First-principles data

Q: What does DFT-r2SCAN give for the (02-21) face of rhombohedral Fe6Al7 (space group R-3m, rhombohedral)?
A: The surface energy γ is 1.98 J m-2.